formula & case & theory & remark & result \\
\hline
Cr + In system (two neutral atoms in free space) & lowest state found, referenced to the free atoms & scalar-relativistic LDA & not checked against measurements & interatomic potential energy U(r) at r = 2 Å 1.070 eV; interatomic potential energy U(r) at r = 2.2 Å -0.543 eV; interatomic potential energy U(r) at r = 2.4 Å -1.390 eV; interatomic potential energy U(r) at r = 2.6 Å -1.698 eV \\
Ar + Ru system (two neutral atoms in free space) & lowest state found, referenced to the free atoms & scalar-relativistic CCSD(T) & not checked against measurements & interatomic potential energy U(r) at r = 0.7 Å 501.2 eV; interatomic potential energy U(r) at r = 0.8 Å 303.7 eV; interatomic potential energy U(r) at r = 0.9 Å 183.9 eV; interatomic potential energy U(r) at r = 1 Å 115.0 eV; interatomic potential energy U(r) at r = 1.1 Å 74.12 eV; interatomic potential energy U(r) at r = 1.2 Å 48.43 eV \\
In + Hg system (two neutral atoms in free space) & lowest state found, referenced to the free atoms & scalar-relativistic MP2 & not checked against measurements & interatomic potential energy U(r) at r = 2.6 Å -0.096 eV; interatomic potential energy U(r) at r = 2.8 Å -0.245 eV \\
an isolated pair of neutral H and Au atoms & lowest electronic state found, relative to the separate atoms & scalar-relativistic CCSD(T) & not checked against measurements & interatomic potential energy U(r) at r = 0.3 Å 524.0 eV; interatomic potential energy U(r) at r = 0.35 Å 360.6 eV; interatomic potential energy U(r) at r = 0.4 Å 254.5 eV; interatomic potential energy U(r) at r = 0.45 Å 182.3 eV; interatomic potential energy U(r) at r = 0.5 Å 132.0 eV; interatomic potential energy U(r) at r = 0.6 Å 70.87 eV \\
Mn + Kr system (two neutral atoms in free space) & lowest state found, referenced to the free atoms & scalar-relativistic CCSD(T) & not checked against measurements & interatomic potential energy U(r) at r = 2.6 Å 0.730 eV; interatomic potential energy U(r) at r = 2.8 Å 0.465 eV; interatomic potential energy U(r) at r = 3 Å 0.293 eV; interatomic potential energy U(r) at r = 3.25 Å 0.159 eV; interatomic potential energy U(r) at r = 3.5 Å 0.082 eV; interatomic potential energy U(r) at r = 3.75 Å 0.040 eV \\
F + W system (two neutral atoms in free space) & lowest state found, referenced to the free atoms & scalar-relativistic ωB97M-V & not checked against measurements; lacks spin-orbit coupling, which matters here & interatomic potential energy U(r) at r = 0.8 Å 164.1 eV; interatomic potential energy U(r) at r = 0.9 Å 95.32 eV; interatomic potential energy U(r) at r = 1 Å 55.20 eV; interatomic potential energy U(r) at r = 1.1 Å 31.00 eV; interatomic potential energy U(r) at r = 1.2 Å 16.06 eV; interatomic potential energy U(r) at r = 1.3 Å 6.892 eV \\
an isolated pair of neutral V and Zn atoms & lowest electronic state found, relative to the separate atoms & scalar-relativistic ωB97M-V & not checked against measurements & interatomic potential energy U(r) at r = 0.25 Å 7525.4 eV; interatomic potential energy U(r) at r = 0.3 Å 4861.9 eV; interatomic potential energy U(r) at r = 0.35 Å 3320.2 eV; interatomic potential energy U(r) at r = 0.4 Å 2368.4 eV; interatomic potential energy U(r) at r = 0.45 Å 1661.7 eV; interatomic potential energy U(r) at r = 0.5 Å 1167.8 eV \\
Ti + Kr system (two neutral atoms in free space) & lowest state found, referenced to the free atoms & scalar-relativistic PBE0 & not checked against measurements & interatomic potential energy U(r) at r = 1.2 Å 59.51 eV; interatomic potential energy U(r) at r = 1.3 Å 40.75 eV; interatomic potential energy U(r) at r = 1.4 Å 28.13 eV; interatomic potential energy U(r) at r = 1.5 Å 19.41 eV; interatomic potential energy U(r) at r = 1.6 Å 13.39 eV; interatomic potential energy U(r) at r = 1.8 Å 6.342 eV \\
Ag + Te system (two neutral atoms in free space) & lowest state found, referenced to the free atoms & scalar-relativistic CCSD(T) & not checked against measurements & interatomic potential energy U(r) at r = 1.5 Å 29.09 eV; interatomic potential energy U(r) at r = 1.6 Å 18.08 eV; interatomic potential energy U(r) at r = 1.8 Å 6.158 eV; interatomic potential energy U(r) at r = 2 Å 1.016 eV; interatomic potential energy U(r) at r = 2.2 Å -1.109 eV; interatomic potential energy U(r) at r = 2.4 Å -1.852 eV \\
F + Ge system (two neutral atoms in free space) & lowest state found, referenced to the free atoms & scalar-relativistic Hartree-Fock & not checked against measurements & interatomic potential energy U(r) at r = 0.45 Å 786.6 eV; interatomic potential energy U(r) at r = 0.5 Å 574.8 eV; interatomic potential energy U(r) at r = 0.6 Å 326.7 eV; interatomic potential energy U(r) at r = 0.7 Å 198.2 eV; interatomic potential energy U(r) at r = 0.8 Å 120.9 eV; interatomic potential energy U(r) at r = 0.9 Å 69.85 eV \\
Os + Bi system (two neutral atoms in free space) & lowest state found, referenced to the free atoms & scalar-relativistic MP2 & not checked against measurements & interatomic potential energy U(r) at r = 0.45 Å 8216.1 eV; interatomic potential energy U(r) at r = 1 Å 379.2 eV; interatomic potential energy U(r) at r = 1.1 Å 244.0 eV \\
N + W system (two neutral atoms in free space) & lowest state found, referenced to the free atoms & scalar-relativistic MP2 & not checked against measurements; less sure, as one determinant describes the pair poorly & interatomic potential energy U(r) at r = 0.7 Å 236.9 eV \\
an isolated pair of neutral Cu and Ga atoms & lowest electronic state found, relative to the separate atoms & scalar-relativistic PBE0 & not checked against measurements & interatomic potential energy U(r) at r = 2 Å -1.405 eV \\
Ne + W system (two neutral atoms in free space) & lowest state found, referenced to the free atoms & scalar-relativistic CCSD(T) & not checked against measurements; lacks spin-orbit coupling, which matters here & interatomic potential energy U(r) at r = 2.4 Å 0.477 eV; interatomic potential energy U(r) at r = 2.6 Å 0.264 eV; interatomic potential energy U(r) at r = 2.8 Å 0.142 eV; interatomic potential energy U(r) at r = 3 Å 0.072 eV \\
an isolated pair of neutral Ti and Cs atoms & lowest electronic state found, relative to the separate atoms & scalar-relativistic LDA & not checked against measurements & interatomic potential energy U(r) at r = 2.2 Å 0.448 eV; interatomic potential energy U(r) at r = 2.4 Å -0.374 eV; interatomic potential energy U(r) at r = 2.6 Å -0.745 eV; interatomic potential energy U(r) at r = 2.8 Å -0.977 eV \\
Hf + W system (two neutral atoms in free space) & lowest state found, referenced to the free atoms & scalar-relativistic ωB97M-V & not checked against measurements & interatomic potential energy U(r) at r = 0.9 Å 435.6 eV; interatomic potential energy U(r) at r = 1 Å 256.3 eV \\
Li + Ar system (two neutral atoms in free space) & lowest state found, referenced to the free atoms & scalar-relativistic ωB97M-V & not checked against measurements & interatomic potential energy U(r) at r = 0.6 Å 111.0 eV; interatomic potential energy U(r) at r = 0.7 Å 74.14 eV; interatomic potential energy U(r) at r = 0.8 Å 52.25 eV; interatomic potential energy U(r) at r = 0.9 Å 37.09 eV; interatomic potential energy U(r) at r = 1 Å 25.90 eV; interatomic potential energy U(r) at r = 1.1 Å 17.76 eV \\
Ne + Re system (two neutral atoms in free space) & lowest state found, referenced to the free atoms & scalar-relativistic MP2 & not checked against measurements & interatomic potential energy U(r) at r = 0.25 Å 7167.8 eV; interatomic potential energy U(r) at r = 0.3 Å 4593.7 eV; interatomic potential energy U(r) at r = 0.6 Å 594.1 eV; interatomic potential energy U(r) at r = 0.7 Å 335.2 eV; interatomic potential energy U(r) at r = 0.8 Å 199.2 eV \\
Si + La system (two neutral atoms in free space) & lowest state found, referenced to the free atoms & scalar-relativistic MP2 & not checked against measurements; less sure, as one determinant describes the pair poorly & interatomic potential energy U(r) at r = 1.5 Å 20.25 eV; interatomic potential energy U(r) at r = 1.6 Å 12.54 eV; interatomic potential energy U(r) at r = 1.8 Å 3.540 eV \\
Ga + Ge system (two neutral atoms in free space) & lowest state found, referenced to the free atoms & scalar-relativistic Hartree-Fock & not checked against measurements & interatomic potential energy U(r) at r = 0.25 Å 10113.1 eV; interatomic potential energy U(r) at r = 0.3 Å 6678.0 eV; interatomic potential energy U(r) at r = 0.35 Å 4405.3 eV; interatomic potential energy U(r) at r = 0.4 Å 3006.2 eV; interatomic potential energy U(r) at r = 0.45 Å 2140.3 eV; interatomic potential energy U(r) at r = 0.5 Å 1572.6 eV \\
Xe + Ir system (two neutral atoms in free space) & lowest state found, referenced to the free atoms & scalar-relativistic Hartree-Fock & not checked against measurements & interatomic potential energy U(r) at r = 0.4 Å 8814.4 eV; interatomic potential energy U(r) at r = 0.45 Å 6138.7 eV; interatomic potential energy U(r) at r = 0.5 Å 4432.8 eV; interatomic potential energy U(r) at r = 0.6 Å 2480.7 eV; interatomic potential energy U(r) at r = 0.7 Å 1441.0 eV; interatomic potential energy U(r) at r = 0.8 Å 862.8 eV \\
Fe + Rh system (two neutral atoms in free space) & lowest state found, referenced to the free atoms & scalar-relativistic PBE0 & not checked against measurements & interatomic potential energy U(r) at r = 2 Å -1.618 eV \\
Ge + Ba system (two neutral atoms in free space) & lowest state found, referenced to the free atoms & scalar-relativistic ωB97M-V & not checked against measurements & interatomic potential energy U(r) at r = 0.7 Å 849.1 eV; interatomic potential energy U(r) at r = 0.8 Å 513.2 eV; interatomic potential energy U(r) at r = 0.9 Å 317.5 eV; interatomic potential energy U(r) at r = 1 Å 204.8 eV; interatomic potential energy U(r) at r = 1.1 Å 136.6 eV; interatomic potential energy U(r) at r = 1.2 Å 92.80 eV \\
an isolated pair of neutral Se and Pb atoms & lowest electronic state found, relative to the separate atoms & scalar-relativistic r2SCAN & not checked against measurements; lacks spin-orbit coupling, which matters here & interatomic potential energy U(r) at r = 1.1 Å 152.0 eV; interatomic potential energy U(r) at r = 1.2 Å 97.46 eV; interatomic potential energy U(r) at r = 1.3 Å 62.90 eV; interatomic potential energy U(r) at r = 1.4 Å 40.34 eV; interatomic potential energy U(r) at r = 1.5 Å 25.28 eV; interatomic potential energy U(r) at r = 1.6 Å 15.08 eV \\
F + In system (two neutral atoms in free space) & lowest state found, referenced to the free atoms & scalar-relativistic Hartree-Fock & not checked against measurements & interatomic potential energy U(r) at r = 0.2 Å 8205.8 eV; interatomic potential energy U(r) at r = 0.25 Å 5055.3 eV; interatomic potential energy U(r) at r = 0.3 Å 3312.9 eV; interatomic potential energy U(r) at r = 0.35 Å 2297.1 eV; interatomic potential energy U(r) at r = 0.4 Å 1656.3 eV; interatomic potential energy U(r) at r = 0.45 Å 1209.4 eV \\
Ar + Y system (two neutral atoms in free space) & lowest state found, referenced to the free atoms & scalar-relativistic MP2 & not checked against measurements & interatomic potential energy U(r) at r = 2.4 Å 1.082 eV; interatomic potential energy U(r) at r = 2.6 Å 0.617 eV; interatomic potential energy U(r) at r = 2.8 Å 0.385 eV; interatomic potential energy U(r) at r = 3 Å 0.255 eV; interatomic potential energy U(r) at r = 3.25 Å 0.156 eV; interatomic potential energy U(r) at r = 3.5 Å 0.093 eV \\
an isolated pair of neutral Ru and Ba atoms & lowest electronic state found, relative to the separate atoms & scalar-relativistic r2SCAN & not checked against measurements & interatomic potential energy U(r) at r = 0.8 Å 664.9 eV; interatomic potential energy U(r) at r = 0.9 Å 420.7 eV; interatomic potential energy U(r) at r = 1 Å 264.1 eV; interatomic potential energy U(r) at r = 1.1 Å 164.3 eV; interatomic potential energy U(r) at r = 1.2 Å 101.4 eV; interatomic potential energy U(r) at r = 1.3 Å 62.02 eV \\
N + Mg system (two neutral atoms in free space) & lowest state found, referenced to the free atoms & scalar-relativistic Hartree-Fock & not checked against measurements & interatomic potential energy U(r) at r = 1.3 Å 8.326 eV; interatomic potential energy U(r) at r = 1.4 Å 5.109 eV; interatomic potential energy U(r) at r = 1.5 Å 3.090 eV; interatomic potential energy U(r) at r = 1.6 Å 1.879 eV; interatomic potential energy U(r) at r = 1.8 Å 0.596 eV; interatomic potential energy U(r) at r = 2 Å 0.209 eV \\
P + Cr system (two neutral atoms in free space) & lowest state found, referenced to the free atoms & scalar-relativistic CCSD(T) & not checked against measurements & interatomic potential energy U(r) at r = 1.2 Å 25.44 eV; interatomic potential energy U(r) at r = 1.3 Å 16.07 eV; interatomic potential energy U(r) at r = 1.4 Å 9.549 eV; interatomic potential energy U(r) at r = 1.5 Å 5.105 eV; interatomic potential energy U(r) at r = 1.6 Å 2.317 eV; interatomic potential energy U(r) at r = 1.8 Å -0.792 eV \\
Ne + Rh system (two neutral atoms in free space) & lowest state found, referenced to the free atoms & scalar-relativistic LDA & not checked against measurements & interatomic potential energy U(r) at r = 1.8 Å 1.064 eV; interatomic potential energy U(r) at r = 2 Å 0.258 eV; interatomic potential energy U(r) at r = 2.2 Å 0.029 eV; interatomic potential energy U(r) at r = 2.4 Å -0.056 eV; interatomic potential energy U(r) at r = 2.6 Å -0.024 eV; interatomic potential energy U(r) at r = 2.8 Å -0.072 eV \\
an isolated pair of neutral Li and Ne atoms & lowest electronic state found, relative to the separate atoms & scalar-relativistic PBE0 & not checked against measurements & interatomic potential energy U(r) at r = 2 Å 0.185 eV; interatomic potential energy U(r) at r = 2.2 Å 0.136 eV; interatomic potential energy U(r) at r = 2.4 Å 0.104 eV; interatomic potential energy U(r) at r = 2.6 Å 0.077 eV; interatomic potential energy U(r) at r = 2.8 Å 0.055 eV \\
an isolated pair of neutral Ne and Pd atoms & lowest electronic state found, relative to the separate atoms & scalar-relativistic ωB97M-V & not checked against measurements & interatomic potential energy U(r) at r = 1.1 Å 46.33 eV; interatomic potential energy U(r) at r = 1.2 Å 29.27 eV; interatomic potential energy U(r) at r = 1.3 Å 18.45 eV; interatomic potential energy U(r) at r = 1.4 Å 11.63 eV; interatomic potential energy U(r) at r = 1.5 Å 7.348 eV; interatomic potential energy U(r) at r = 1.6 Å 4.659 eV \\